First-principles data

With DFT-r2SCAN, we obtain for an O atom (bonded to 3 In and 1 Ga at 2.00 to 2.26 Å) in amorphous InGaZnO₄ with a low mass density of 5.53 g cm⁻³ (melt-quench model no. 3, without defects) (remark: such values missed their lab check; a learned potential made the glass) a C_Q (e²qQ/h) of ¹⁷O of -2.58 MHz and an electric-field-gradient (EFG) asymmetry η of 0.19.